Simulation summary

Calculations on Mo₄S₆SeTe [Pm, #6] (shear strain of +0.75% between the [010] and [001] directions) with GFN1-xTB (tight binding) (remark: doubtful: it relaxed to a cell whose proportions differ from the given one's by over 8%) yield a hole effective mass (harmonic mean over directions) of 1.203 m_0, an E_strained − E_unstrained of 0.032 meV per atom and a shear stress of 0.079 GPa.
With LDA, we obtain for Al₃As₂Sb [P3m1, #156] ((0001) biaxial strain, ε = +1%) a hole effective mass (harmonic mean over directions) of 0.276 m_0, an E_strained − E_unstrained of 2.113 meV per atom and an average in-plane normal stress (+ tensile, − compressive) of 1.436 GPa.
Calculations on HfKLaO₆Ti [F-43m, #216] (at a pressure of 2 GPa) with PBEsol (remark: doubtful) yield a hole effective mass (harmonic mean over directions) of 1.268 m_0.
With PBEsol, we obtain for CdBe3Se2Te2 [Pm] a hole effective mass (harmonic mean over directions) of 0.291 m_0.
Calculations on HfO₆Sr₂Ti [Pmm2, #25] ((001) biaxial strain, ε = +1.5%) with r2SCAN (remark: doubtful) yield a hole effective mass (harmonic mean over directions) of 1.421 m_0.
With PBE, we obtain for AlGaInP₃ [Cm, #8] (uniaxially strained by -4.5% along [010]) a hole effective mass (harmonic mean over directions) of 0.251 m_0, an E_strained − E_unstrained of 17.16 meV per atom and an applied uniaxial stress (σ > 0 for tension) of -5.470 GPa.
With PBEsol, we obtain for PdPt₃Sn₄Ti₄ [P-43m, #215] (shear strain of +2.25% between the [110] and [001] directions) a hole effective mass (harmonic mean over directions) of 0.787 m_0, an E_strained − E_unstrained of 2.096 meV per atom and a shear stress of 1.534 GPa.
With r²SCAN+D3(BJ), we obtain for AsI₄Li [C2/m, #12] a hole effective mass (harmonic mean over directions) of 0.889 m_0, a Voigt–Reuss–Hill shear modulus of 9.82 GPa, a Young's modulus (Voigt–Reuss–Hill average) of 24.51 GPa and an isotropic Poisson ratio (VRH) of 0.249.
With WC, we obtain for ClLi [P6₃/mmc, #194] (remark: doubtful) a hole effective mass (harmonic mean over directions) of 2.001 m_0.
With PBEsol, we obtain for AlLa₂O₆Sc [P4/mmm, #123] (remark: doubtful) a hole effective mass (harmonic mean over directions) of 1.132 m_0.
Calculations on HfO₄Ti [P2₁, #4] with PBEsol (remark: doubtful) yield a hole effective mass (harmonic mean over directions) of 3.436 m_0.
With PBEsol, we obtain for In3AlGa2N6 [P31m] (-3% uniaxial strain along [0001]) a hole effective mass (harmonic mean over directions) of 0.307 m_0, an E_strained − E_unstrained of 9.763 meV per atom and an applied uniaxial stress (σ > 0 for tension) of -7.656 GPa.
With r2SCAN, we obtain for NbO₇Y₃ [Cmmm, #65] (at a pressure of 20 GPa) a hole effective mass (harmonic mean over directions) of 1.471 m_0.
Calculations on CdMgO₆Sn₂ [R3, #146] (uniaxially strained by +1% along [1-100]) with PBEsol yield a hole effective mass (harmonic mean over directions) of 2.176 m_0, an E_strained − E_unstrained of 0.685 meV per atom and an applied uniaxial stress (σ > 0 for tension) of 1.947 GPa.
Calculations on Ge₂Sc₂Se₅ [P-3m1, #164] with vdW-DF-cx yield a hole effective mass (harmonic mean over directions) of 0.612 m_0.
With PBE+D3, we obtain for alpha-Ga₄GeO₈ [C2/m, #12] ((010) biaxial strain, ε = +1%) a hole effective mass (harmonic mean over directions) of 3.104 m_0.
With PBE, we obtain for CaGeLi₂O₄ [I-42m, #121] ((001) biaxial strain, ε = -0.5%) (remark: doubtful) a hole effective mass (harmonic mean over directions) of 3.389 m_0.
With rev-vdW-DF2, we obtain for PbZnS2 [Cm] a hole effective mass (harmonic mean over directions) of 0.446 m_0.
With revTPSS, we obtain for HfGeO4 [P-4m2] (remark: doubtful) a hole effective mass (harmonic mean over directions) of 1.576 m_0.
Calculations on BiGa₂LaO₆ [P4/mmm, #123] with RPBE (remark: doubtful) yield a hole effective mass (harmonic mean over directions) of 1.344 m_0.
With PBEsol+D3(BJ), we obtain for Cl₄Cs₂Hg [P2₁, #4] (+1.6% biaxial (010) strain at constant perpendicular cell length) (remark: doubtful: it relaxed to a cell whose proportions differ from the given one's by over 8%) a hole effective mass (harmonic mean over directions) of 1.001 m_0, an E_strained − E_unstrained of 1.934 meV per atom and an average in-plane normal stress (+ tensile, − compressive) of 0.579 GPa.
Calculations on InLa₂O₆Sc [Fm-3m, #225] with PBEsol (remark: doubtful) yield a hole effective mass (harmonic mean over directions) of 0.790 m_0.
With optB88-vdW, we obtain for H₂KLiTe₂ [Pm, #6] (uniaxially strained by -0.8% along [001]) a hole effective mass (harmonic mean over directions) of 0.783 m_0.
Measurements on unstrained SiC (4H, P63mc) find a hole mass of 1 m_e (density-of-states). With GFN1-xTB (tight binding), we obtain for 21R-SiC [R3m] (-0.75% uniaxial strain along [1-100]) a hole effective mass (harmonic mean over directions) of 0.934 m_0.
With RPBE+D3, we obtain for Ga8Se5S3 [P3m1] a hole effective mass (harmonic mean over directions) of 0.313 m_0.
With r2SCAN, we obtain for Na4Br3Cl [Pm-3m] (+2% biaxial strain in the (001) plane, other dimensions held) a hole effective mass (harmonic mean over directions) of 1.142 m_0, an E_strained − E_unstrained of 3.664 meV per atom and an average in-plane normal stress (+ tensile, − compressive) of 1.204 GPa.
Calculations on NaLaPb2O6 [I-42m] (on the lattice of NaLaSn2O6) with PBE yield a hole effective mass (harmonic mean over directions) of 0.645 m_0.
With PBE+D3, we obtain for Al₂SSe [R3m, #160] a hole effective mass (harmonic mean over directions) of 0.559 m_0.
Calculations on SiO2 [C2] (-2% uniaxial strain along [010]) with PBE+D3(BJ) yield a hole effective mass (harmonic mean over directions) of 4.591 m_0.
Calculations on GeZrO3 [I4/m] with rev-vdW-DF2 yield a hole effective mass (harmonic mean over directions) of 1.660 m_0.
Calculations on O₅Ta₂ [Pbam, #55] (shear strain of +2.25% between the [010] and [100] directions) with PBE (remark: doubtful) yield a hole effective mass (harmonic mean over directions) of 5.430 m_0.
Calculations on O₅SnW [Cc, #9] with MS2 (remark: doubtful) yield a hole effective mass (harmonic mean over directions) of 7.658 m_0.